Computed values

With a mean-field microkinetic model on r²SCAN+rVV10//rev-vdW-DF2 (worse than guessing on published processes), we obtain for Rh thermal ALD on Rh(111) with an (EtCp)Rh(cod)–O₂–NH₃ pulsing sequence (doses: 10 Pa for 2 s then 100 Pa for 10 s then 100 Pa for 10 s, with 5 s purges, cod: 1,5-cyclooctadiene) (remark: this model missed its lab check; depends on steps whose barriers are unknown; the model has no sink for the precursor's carbon, so any that stays limits growth; the slab's lower magnetic state isn't used; no growth of Rh, with solid C favoured; that may be false, as this functional puts deposition too far uphill) a net growth per cycle (GPC) of Rh at 100 °C of 0.00 atoms/nm².